crystal; symmetry; system; method; remark; formation enthalpy [eV]
orthorhombic Nb12PtSn3; Pmmm, #47; neutral Vac_Sn (site 1 of 2), pure-element reservoirs, 32-atom supercell; HSE06; doubtful: it includes the strain energy of another functional's geometry; 5.14
trigonal SnGeSi10; P3m1, #156; neutral Vac_Ge, pure-element reservoirs, 48-atom supercell; GAM; doubtful: it includes the strain energy of another functional's geometry; 3.65